First-principles data

| Compound | Space group | Case | Method | Remark | Result |
|---|---|---|---|---|---|
| ZrO2 with the monoclinic P21/c structure and dual cation substitution by Y (3.12%) and V (3.12%) | - | cell and ions relaxed to zero stress, single Zr30YVO64 SQS cell | LDA | not checked against measurements | tr(ε∞)/3 5.44 |
| W_4 adsorbed on pristine CoSi2(111) with an outermost Si-Co-Si trilayer | - | most stable isomer lying flat on the surface | r2SCAN+rVV10 | the flat form isn't level | r_min(W-W) within the cluster 2.58 angstrom; d_min(Si_surf) 2.38 angstrom; cluster net charge from Bader analysis 0.74 e; net spin magnetization of the cluster by Hirshfeld partitioning 2.2 μB; metal–support adhesion energy of the whole cluster, with the free cluster held in its adsorbed shape (positive if bound) 20.01 eV |
| F⁻ attack on a Ge(OH)3-SnH3 cluster representing GeSn with Ge–Sn bond rupture in aqueous medium | - | associative pathway, 3 additional explicit waters, etchant concentration 1 mol/L | ωB97M-V/SMD//B3LYP-D4 | this method missed its lab check | ΔG‡ at 25 °C (maximum rise in G from the reactants or any prior minimum) 108.1 kJ mol⁻¹; per-bond log10 TST rate (rate in s⁻¹) for 1 M etchant at T = 25 °C -6.1; log10 of the dilute-limit bimolecular TST rate constant per bond in M⁻¹ s⁻¹ at 25 °C -6.1 |
| dissociative ionization of gaseous SnFCl3 into SnCl3 + F⁺ + 2 e⁻ by electron impact | - | - | r2SCAN-D4//ωB97X-D3(BJ) | not checked against measurements | thermochemical reaction threshold ΔE(0 K) 22.05 eV |
| wurtzite AlN | P63mc | O on N's site next to a vacancy of N, charge -1, spin 1/2, about Cs symmetry, nucleus: N with 4 Al at 1.88 to 2.01 Å, 2.01 Å from the atom with the most spin, mean of 2 alike | HSE06 | - | spin-up minus spin-down p occupation in the atom's PAW sphere 0.019 electrons |
| gas-phase dissociative electron attachment e⁻ + SiMe2(OH) → SiMe2 + OH⁻ | - | - | r2SCAN-D4//ωB97X-D3(BJ) | not checked against measurements | thermochemical reaction threshold ΔE(0 K) 2.89 eV |
| silicon nitride | - | PKA on the N sublattice, 182-atom β-Si3N4 cell at 0 K, struck atom outside the threefold axes with 3 bonds to Si, momentum tilted approx. 3° from [10-10] and 74° from the direction of a bonded neighbour, N atom at forward distance 4.2 Å and lateral offset 0.2 Å | r2SCAN molecular dynamics | not checked against measurements; from the kinematics of one head-on collision with a free atom | E_min of H ions to transfer Ed (any surviving defect) 78.6 eV; E_min of He ions to transfer Ed (any surviving defect) 28.5 eV; E_min of B ions to transfer Ed (any surviving defect) 20.0 eV; E_min of F ions to transfer Ed (any surviving defect) 20.2 eV; E_min of Ar ions to transfer Ed (any surviving defect) 25.6 eV; E_min of As ions to transfer Ed (any surviving defect) 37.1 eV |
| symmetric [1-10] tilt grain boundary on the (112) plane in rutile SnO2 | - | - | HSE06 | not checked against measurements | interfacial work of separation 2.81 J/m2 |
| hydrolysis by H2O(l) of the Si–N linkage in hydrogen-rich nitride or polysilazane modeled as the SiH3-NHSiH3 cluster | - | associative mechanism, in pure water, 3 extra water molecules treated explicitly | ωB97M-V/SMD//B3LYP-D4 | this method missed its lab check; ωB97M-V's Si-N barriers are far below those from measured etch rates | gas-phase electronic contribution to ΔG‡ at 25 °C 86.3 kJ mol⁻¹; continuum solvation contribution to the Gibbs energy of activation at 25 °C -25.5 kJ mol⁻¹; zero-point energy contribution to the Gibbs free energy of activation at 25 °C -3.8 kJ mol⁻¹; thermal enthalpy term in the activation free energy at 25 °C -2.3 kJ mol⁻¹; −TΔS‡ at 25 °C 44.5 kJ mol⁻¹ |
| ruthenium aluminide | Pm-3m, #221 | isolated [111] wire in vacuum, 0.44 nm in diameter,, 6 atoms per unit cell, composition Al3Ru3 | r²SCAN | - | N_broken/N_bulk for bonds no longer than 3.1 Å in the ideal cut 57 %; ratio of undercoordinated to total atoms Nuc/N_tot for the ideal bulk truncation 100 % |
| elementary step SiBr2Cl* + * → SiBr2* + Cl* on tetragonal MoSi2(112) with Si termination | - | - | r2SCAN+rVV10//rev-vdW-DF2 | not checked against measurements | reaction energy with each species adsorbed separately -0.41 eV |
| boron nitride | F-43m, #216 | H–vacancy complex (H_i–V_N), charge 0, atom: N with 4 B at 1.55 to 1.59 Å, 2.5 Å from the defect | r²SCAN | - | ground-state partial charge on nitrogen from Bader analysis -2.19 e; Δq_Bader(N) relative to the pristine bulk 0.00 e |
| In-substituted GaN(0001) (one In at the closest equivalent top-layer position with no bond to the reaction site, surface otherwise H-covered) | - | reaction NH3(g) + CH3* → NH2* + CH4(g) (exchange with a surface group; the molecule's H atom bonds to the surface group's C atom, and the rest of the molecule stays on the surface) at a surface Ga atom, θ(H) = 3/4, H adsorbed on a neighbouring Ga atom, in-plane cell area 1.05 nm² | ωB97M-V//r2SCAN+rVV10 | not checked against measurements | activation barrier from the adsorbed state 1.68 eV; ΔETS with reactants at infinite separation as reference -0.28 eV; activation energy of the reverse reaction starting from the adsorbed products 0.38 eV |
| MoHCp2 adsorbed on Si-terminated Mo3Si(110) | - | - | rev-vdW-DF2 | - | q_Bader(ads) 0.20 e; Δφ on adsorption at 2.03 nm² per adsorbate -1.13 eV; upper end of the adsorbate's harmonic vibrational spectrum 3161 1/cm |
| α-quartz SiO2 | P3221 | As on Si's site next to interstitial O, charge 0, spin 1/2, about C1 symmetry, nucleus: Si with 4 O at 1.61 Å, 3.25 Å from the atom with the most spin | r2SCAN on HSE06 geometries | - | spin density integrated over the atom's Voronoi cell 0.000 electrons |
| amorphous In-Zn oxide (In:Zn = 1:2) | - | In atom (with a share of the trapped electrons; neighbours O at 2.09, 2.10, 2.17, 2.21 and 2.63 Å; nearest metal In at 2.96 Å; 2.31 Å from the defect) at an O vacancy holding one H (charge -1; as H on metal; the missing O was bonded to 4 In; nearest metals In at 1.9 Å, In at 2.2 Å, In at 2.3 Å, In at 2.7 Å and Zn at 2.9 Å) | HSE06 ΔSCF on r2SCAN geometries | not checked against measurements; a learned potential made the glass; it may ionize in a larger cell; metals trap two of the electrons, and in HSE06 such forms are almost never as stable as charge +1; without the cell's charged background, about 0.2 eV higher per unit of positive charge | In 3d core-level binding energy shift relative to the In average in the defect-free film -0.50 eV |
| monolayer WS2 capped with amorphous HfO2 | - | mean line of the regular S atoms inside the monolayer WS2 in a stack | HSE06 ΔSCF on HSE06+D3(BJ) geometries | one small model of the interface | core-level S 2p3/2 binding energy (from the valence band maximum of monolayer WS2, calibrated to one measured line) 161.30 eV |
| amorphous InGaZnO_x (In/Ga/Zn molar ratio 3/1/1) | - | O atom (neighbours Zn at 1.95 Å (which has 4 O), Zn at 1.96 Å (4 O), Zn at 2.05 Å (4 O), In at 2.23 Å (6 O); 2.9 Å from the defect) at an O vacancy (charge +2; the missing O was bonded to 2 In and 2 Zn; nearest metals In at 2.0 Å, Zn at 2.3 Å, Zn at 2.3 Å, In at 3.0 Å and Zn at 3.4 Å) | r2SCAN with a full core hole | such values missed their lab check; a learned potential made the glass; includes a lasting rearrangement of the glass | oxygen K-edge absorption threshold shift ΔE relative to the same atom in the absence of the defect 0.29 eV; change in oxygen K-edge X-ray absorption centroid energy from that of the same atom without the defect 0.13 eV |
| Pt5HgP | P4/mmm | r2SCAN structure | r2SCAN + SOC + Boltzmann transport with a constant relaxation time | the same calculation in r2SCAN missed its lab check on Hall coefficients for a constant mean free path; a component's sign depends on the scattering that is assumed | ordinary low-field Hall coefficient RH for B ∥ a at 295 K (negative for electrons) 2.14 ×10⁻¹⁰ m³/C; RH (ordinary, B → 0, B ∥ c, T = 295 K, negative if electron-like) -1.23 ×10⁻¹⁰ m³/C; ordinary RH at 295 K (low-field limit, directional average, negative if electron-like) 1.02 ×10⁻¹⁰ m³/C |
| otherwise adsorbate-free Si(001)(2×1) | - | band of the bend of GeH bonded to three Si (2 modes per cell) at the reacting site before the step Cl* + H* → HCl(g) (at neighbouring atoms of two dimers in one row (Si-Cl and Ge-H)), supercell cross-section 2.4 nm² | r2SCAN+rVV10 | - | intensity-weighted band centre (harmonic) 567 1/cm; harmonic vibrational frequency upon H-to-D isotopic substitution 404 1/cm |
| AsH3⁺ + CoCl2 + 2e⁻ fragmentation channel of gas-phase CoCl2(AsH3) under electron impact | - | - | CCSD(T)//ωB97X-D3(BJ) | not checked against measurements | thermochemical reaction threshold ΔE(0 K) 10.21 eV |
| aqueous [Sb(HO2)(OH)5]⁻ | - | octahedral, singlet, ligand bound by 1 O, protonated at O; ligand, in any protonation state: peroxide | ωB97M-V/SMD//B3LYP-D4 with no outer waters | - | HOMO energy level (E_HOMO) -9.780 eV; LUMO level (possibly a diffuse orbital) 0.396 eV; gas-to-solution transfer energy (continuum solvent model) -303.8 kJ mol⁻¹; dipole moment (origin at the center of mass) 6.23 D |
| amorphous InGaZnO_x (In/Ga/Zn molar ratio 4/1/1) | - | In atom (bonded to 5 O; 3.90 Å from the defect) at an O vacancy holding one H (charge -1; as H on metal; the missing O was bonded to 2 In, 1 Ga and 1 Zn; nearest metals Zn at 1.8 Å, In at 1.8 Å, Zn at 2.5 Å, In at 2.7 Å and In at 3.5 Å) | LAK on r2SCAN geometries | such values missed their lab check, which had only other elements; a learned potential made the glass; it may ionize in a larger cell; metals trap two of the electrons, and in HSE06 such forms are almost never as stable as charge +1 | ¹¹⁵In quadrupolar coupling constant C_Q -220 MHz |
| H3PO4-induced Si–O scission of Si(NH2)2(OH)-OSiH3 (SiON cluster model) in water | - | associative pathway, 3 additional explicit waters, etchant concentration 1 mol/L | LC-ωPBE-D3(BJ)/SMD//B3LYP-D4 | this method missed its lab check | Gibbs free energy of association of the separated reactants into the reactant complex at 25 °C -15.3 kJ mol⁻¹; ΔG(separated reactants → TS1) for Si-O formation with 3 H transfers at 25 °C 2.0 kJ mol⁻¹; relative free energy ΔG of the adduct IM1 at 25 °C (separated reactants taken as zero) -35.9 kJ mol⁻¹; Gibbs energy ΔG at 25 °C of transition state 2 (2 hydrogen transfers) referenced to infinitely separated reactants -23.4 kJ mol⁻¹; ΔG(IM2) relative to isolated reactants (adduct, T = 25 °C) -64.6 kJ mol⁻¹; ΔG(isolated reactants → TS3) at 25 °C with the Si-O bond forming in TS3 -34.7 kJ mol⁻¹ |
| rhombohedral LaAlO3 | R-3c | interstitial H, in the lowest form on its migration path | PBEsol | rough, as the host's stress is far from linear; a rival form or path lies close; not checked against measurements | lowest principal elastic dipole moment at charge -1 and EF = Ev (positive sign: defect expands the lattice) -4.7 eV; elastic dipole P_mid (intermediate eigenvalue, positive for outward expansion of the crystal), charge -1, EF = VBM 11.8 eV; highest principal component of the elastic dipole tensor, P_max (charge state -1, Fermi level at the valence band maximum, positive for expansion of the host) 14.3 eV |
| intermediate in the aqueous cleavage of the Si-N bond of Si(OH)3-N(SiH3)2 (a cluster model of silicon nitride) by acid hydrolysis with H3O⁺ | - | 3 further explicit waters, etchant at 1 mol/L, associative path; at this point: adduct | ωB97M-V/SMD//B3LYP-D4 | - | Wiberg bond order between the central Si and the leaving N 0.43; intrinsic atomic orbital partial charge on the central silicon atom 1.85 e; net atomic charge of the leaving N from IAO population analysis -1.09 e |
| ZnCl2(NH3) → ZnCl2 + NH3 (gas phase) | - | - | r2SCAN-D4//ωB97X-D3(BJ) | not checked against measurements | ΔE_diss(0 K) 0.89 eV |
| clean C54-TiSi2(001) | - | Cl atom (bonded to Si, and to Ti of the surface; Cl-Si 2.17 Å, Cl-surface Ti 2.64 Å) of intact adsorbed Si2Cl6, adsorbate coverage of 0.64 per nm² | r2SCAN on r2SCAN+rVV10 geometries | the thin slab distorts; the surface is metastable, as it has a lower form; partly dissociated, with a bond stretched by over 18%; at best metastable, as a reacted form is lower; a bond of the surface opens | Bader effective charge of chlorine in the ground state -0.76 e; Bader charge on Cl in the core-hole state, including the charge of the hole -0.14 e; adsorbate Bader electron gain in the core-hole state (overstates charge transfer) 0.63 |
| low-density non-crystalline InGaZnO4 (mass density 5.24 g/cm³) | - | Ga atom (bonded to 4 O; 3.63 Å from the defect) at an O vacancy holding one H (charge +1; as H on metal; the missing O was bonded to 2 In, 1 Ga and 1 Zn; nearest metals Ga at 1.8 Å, Zn at 2.0 Å, In at 2.5 Å, In at 3.1 Å and In at 3.7 Å) | r²SCAN | such values missed their lab check; a learned potential made the glass; the sign means little, as η is near 1 | gallium-71 quadrupolar coupling C_Q -14.0 MHz; quadrupolar asymmetry 0.99 |
| gaseous AlCl(OMe) | - | name: chloro(methoxo)aluminium | binary-encounter-Bethe (BEB) theory on Hartree-Fock orbitals with an ωB97M-V threshold | not checked against measurements | total electron impact ionisation cross-section at 10 eV 0.234 Å²; total electron impact ionisation cross-section at 12 eV 0.525 Å²; total electron impact ionisation cross-section at 15 eV 1.61 Å²; total electron impact ionisation cross-section at 20 eV 3.88 Å²; total electron impact ionisation cross-section at 30 eV 7.06 Å²; total electron impact ionisation cross-section at 50 eV 9.62 Å² |
| Mo at the symmetric (11-24)[1-100] tilt GB in Ru (hcp) | - | occupying Ru lattice sites, 1.55 solutes per nm² | LAK + Landauer transport | the same calculation in r2SCAN missed its lab check on pure metals' clean boundaries; may not be converged | ΔγGB (specific resistance change from the clean GB) -0.002 fΩ m²; specific resistance (resistance × area) 0.747 fΩ m²; average reflection probability R 56.9 %; area-normalized Landauer conductance 0.7614 ×10¹⁵ S/m² |
| amorphous HfO2 film with TiN(001) top and bottom electrodes | - | Ti atom (bonded to 5 N at 2.03 to 2.12 Å; 2.2 Å from the defect's centre; 2.1 Å into the electrode from the electrode's outer plane) at an N vacancy (4.2 Å into the electrode from the electrode's outer plane) in a stack | PBEsol ΔSCF on r2SCAN geometries | atoms' shifts narrowly missed their lab check; one small model of the interface; the stack has a lower, rebuilt form | Ti 2p3/2 core-level binding energy referenced to EF and calibrated against one experimental peak 455.22 eV; Ti 2p core-electron binding energy (CEBE) minus its mean inside the electrode without the defect -0.39 eV; initial-state contribution to the Ti 2p core-level shift relative to the mean line position inside the electrode without the defect -0.43 eV; Ti 2p BE shift due to core-hole screening, relative to the mean line inside the electrode with the defect absent 0.04 eV |